Heusler Pd2TiAl in Fm-3m by r2SCAN -> shear modulus μ 32.2 GPa, Young's modulus E 90.9 GPa, negative ratio of transverse to axial strain 0.41, D_calc 7.98 g/cc, bulk modulus B 172 GPa, elastic anisotropy index Aᵁ 3.4